| Crystal | Symmetry | Case | Theory | N(E) within ~0.4 eV of EF [states/eV per atom] |
|---|---|---|---|---|
| W2TiMoSi4 | Pmm2 | Zr substituting for W (site 3 of 4), 1 in 8 | hybrid DFT (HSE06) | 0.325 |